{"compound": "amorphous SiO2 with 4.1 OH/nm²", "system": "reaction O-H* + MoO2Cl2 → O-MoO2Cl* + HCl at a full inhibitor layer of acetic acid (bound by AcOH + OH* → C2H3O2* + H2O; 3.4 per nm²), less one molecule per cell,, A = 1.45 nm², P = 10 Pa", "method": "transition-state theory on HSE06-D3(BJ)//r²SCAN+rVV10", "remark": "not checked against measurements; an unconfirmed saddle; one patch of a glass that a learned potential made; the slab has a lower form; with estimated vibrations", "Arrhenius activation energy of the reaction from the adsorbed state (400 °C) [eV]": 0.81, "log10 of the rate constant of the reaction from the adsorbed state in s⁻¹ (400 °C)": 7.1, "log10 of the reverse rate constant in s⁻¹ (400 °C)": 10.4, "log10 of the reaction probability per collision (400 °C)": -4.1}
{"compound": "amorphous Si3N4 with 4.3 NH2 and 4.3 NH per nm²", "system": "reaction N-H* + MoCl5 → N-MoCl4* + HCl at a full inhibitor layer of acetylacetone (enol) (bound by Hacac + NH2* → C5H7O2* + NH3; 3.4 per nm²), less one molecule per cell,, 1.16 nm² cell, gas at 10 Pa", "method": "transition-state theory on r²SCAN+rVV10", "remark": "not checked against measurements; from a constrained structure, not a true saddle; its edge-sharing tetrahedra may be unusually reactive; one patch of a glass that a learned potential made; the slab has a lower form; the true top may be higher; with estimated vibrations", "Arrhenius activation energy of the reaction from the adsorbed state (400 °C) [eV]": 1.68, "log10 of the prefactor of the reaction from the adsorbed state in s⁻¹ (400 °C)": 13.2, "log10 of the rate constant of the reaction from the adsorbed state in s⁻¹ (400 °C)": 0.7, "log10 of the reaction probability per collision (400 °C)": -7.4}
{"compound": "bare Ru(0001)", "system": "reaction Ru(tmm)(CO)3 → Ru(tmm)(CO)2* + CO* (Ru(tmm)(CO)3 = tricarbonyl(trimethylenemethane)ruthenium) at a full inhibitor layer of N,N-dimethylaniline (bound by PhNMe2 → C8H10N* + ½ H2; 1.9 per nm²), 1.57 nm² cell, gas at 10 Pa", "method": "transition-state theory on rev-vdW-DF2//r²SCAN+rVV10", "remark": "not checked against measurements; from a constrained structure, not a true saddle; the inhibitors move aside, over an unknown barrier; the top may be a constrained point on the way into the layer; with estimated vibrations", "Arrhenius activation energy of the reaction from the adsorbed state (250 °C) [eV]": 1.34, "log10 of the rate constant of the reaction from the adsorbed state in s⁻¹ (250 °C)": -0.5, "log10 of the reverse rate constant in s⁻¹ (250 °C)": -4.3, "log10 of the reaction probability per collision (250 °C)": -14.6}